Calculated properties

C$_{14}$H$_{14}$F$_{3}$NO$_{3}$ (#2)
functional: r2SCAN+rVV10
minimum H–N interatomic distance: 1.05 Å
minimum C–H interatomic distance: 1.08 Å
minimum C–O interatomic distance: 1.24 Å
minimum C–F interatomic distance: 1.34 Å
smallest carbon–carbon separation d$_{min}$: 1.36 Å

GdZnInSe3 (Cmcm)
functional: r2SCAN+rVV10
minimum Zn–Se interatomic distance: 2.43 Å
minimum Gd–Se interatomic distance: 2.88 Å
minimum In–Se interatomic distance: 3.31 Å

HfIn (#123)
functional: r2SCAN meta-GGA
smallest hafnium–hafnium separation d$_{min}$: 3.10 Å
smallest indium–indium separation d$_{min}$: 3.10 Å

Mg$_{3}$Ag$_{2}$Sn (#123)
functional: r2SCAN meta-GGA
minimum Mg–Ag interatomic distance: 2.84 Å
minimum Mg–Sn interatomic distance: 3.20 Å